We ran HSE06 ΔSCF on r2SCAN+rVV10 geometries on a surface Hf atom (bonded to 6 O, and to N of the adsorbate; 1.9 Å below the adsorbate-free surface's top heavy atom) beside intact adsorbed aniline on hydroxylated monoclinic HfO₂ (1̄11) facet with 2.3 terminal OH and 2.3 μ-OH groups per nm² (coverage 0.76 per nm²) (remark: its lab check passed, but had no case like this; its calibration, in a metal, may not carry over; less sure for a transition metal in a compound) and found that its core-level Hf 4f7/2 binding energy (from the vacuum level of the adsorbate-free surface, calibrated to one measured line) is 21.00 eV.